Simulation summary

Crystal & Case & Method & Remark & Result \\
\hline
Si(001)-2×1 with adsorbed H on all spectator sites & band of the symmetric Si-H stretch of SiH2 bonded to Ge and Si (one mode per cell) at the reacting site after the step Si2H6(g) → Si2H5* + H* (at the two atoms of one dimer (bare Si and bare Ge)), cell covering 2.4 square nanometres & rev-vdW-DF2 & the product may have lower forms & harm. freq. 2104 cm-1 \\
Li on free-standing 1L h-BN with a V_B under +6% biaxial strain (tensile) & - & r2SCAN+rVV10 & not checked against measurements; leaving the opening costs more & ΔE‡ for passage through the sheet, relative to the landing site 0.58 eV \\
α-cristobalite SiO2(101) with 4.9 single silanols per nm² & etch step (*O)2SiF2 + H2O(g) → (*O)SiF2(OH) + *OH (H2O breaking the Si-O back bond; once the site has reacted with 1 HF), 1.63 nm² cell & HSE06-D3(BJ)//r2SCAN+rVV10 & not checked against measurements & initial-state adsorption energy E$_{ads}$ (negative values indicate binding) -0.69 eV; reaction energy from the separated reactants to the product -0.12 eV; product energy relative to the isolated reactants, at the most favourable site found -0.24 eV \\
the gas-phase reaction cyclo[CH2CH2CH2CHCH] → CpH + H2 & - & transition-state theory on r2SCAN-D4//PBE0-D3(BJ) with Lindemann falloff & the same calculation in ωB97M-V missed its lab check on main-group rates & log10 of the rate coefficient in s⁻¹ at 300 °C with N$_{2}$ as bath gas at 100 Pa -7.2 \\
SiF$_{2}$* → SiF* + F* on Mo(111) & - & harmonic transition-state theory on optB88-vdW//rev-vdW-DF2 & the same calculation in rev-vdW-DF2 missed its lab check on barriers & lg(k$_{fwd}$/s⁻¹) at 200 °C 10.5; lg(k$_{fwd}$/s⁻¹) at 300 °C 10.9; lg(k$_{fwd}$/s⁻¹) at 400 °C 11.2; log10 of the reverse rate coefficient in s⁻¹ per surface site at 300 °C, for unit coverages of the reacting species 7.2; log10 γ at 300 °C, γ = reaction probability per gas-surface collision 0.0 \\
isolated Ni atom on a single WSe$_{2}$ layer & - & transition-state theory on r2SCAN+rVV10 & this method missed its lab check on barriers & hopping rate per path in the easiest direction at 25 °C 6.4e-06 s⁻¹; hopping rate per path in the easiest direction at 100 °C 0.026 s⁻¹; hopping rate per path in the easiest direction at 250 °C 340 s⁻¹; hopping rate per path in the easiest direction at 400 °C 66000 s⁻¹ \\
2H-moly disulfide & hydrogen–carbon complex ($\mathrm{H_{i}}$–$\mathrm{C_{S}}$), 2H structure, cell fixed at measured values, net charge -1, local symmetry C_3v & RPBE & - & H-C bond distance at the defect site 1.093 angstrom \\
SiH3Cl adsorbed on Si-terminated Mo3Si(110) & - & optB88-vdW//rev-vdW-DF2 & the same calculation in rev-vdW-DF2 missed its lab check on binding energies & G$_{ads}$ (harmonic), 10 Pa, 200 °C -0.18 eV; G$_{ads}$ (harmonic), 10 Pa, 300 °C 0.07 eV; G$_{ads}$ (harmonic), 10 Pa, 400 °C 0.33 eV \\